{"formula": "amorphous multicomponent oxide with In, Ga and Zn cations in a mole ratio of 2:1:2", "case": "In atom (with a share of the trapped electrons; neighbours O at 2.10, 2.14, 2.15 and 2.24 Å; nearest metal Zn at 2.85 Å; 4.5 Å from the defect) at interstitial H (charge -1; as a hydroxyl; nearest metals In at 2.6 Å, Zn at 2.6 Å, Zn at 2.6 Å, In at 2.7 Å and In at 2.8 Å)", "xc": "HSE06 ΔSCF on r²SCAN geometries", "remark": "not checked against measurements; a learned potential made the glass; it may ionize in a larger cell; metals trap two of the electrons, and in HSE06 such forms are almost never as stable as charge +1; without the cell's charged background, about 0.2 eV higher per unit of positive charge", "ΔBE(In 3d) relative to the In mean in the defect-free film [eV]": -1.05}
{"formula": "amorphous In-Ga-Zn oxide (In:Ga:Zn = 2:3:1)", "case": "In atom (neighbours O at 2.06, 2.07, 2.09 and 2.09 Å; H at 1.86 Å; nearest metal Ga at 3.21 Å; 1.86 Å from the defect) at interstitial H (charge -1; as H on metal; nearest metals In at 1.9 Å, In at 2.0 Å, Ga at 2.7 Å, In at 3.1 Å and Zn at 3.2 Å)", "xc": "r²SCAN ΔSCF", "remark": "not checked against measurements; a learned potential made the glass; usually not the lowest form at this charge; includes a lasting rearrangement of the glass; without the cell's charged background, about 0.2 eV higher per unit of positive charge", "ΔBE(In 3d) relative to the In mean in the defect-free film [eV]": -0.41}